At the DFT-PBE level, As replacing Si (next to 6 Cu and 3 Sc) in ScCuSi (space group #189) (1 in every 9 substituted) shows a density of electronic states g(E) within roughly 0.4 eV on either side of the Fermi level of 0.246 states/eV per atom.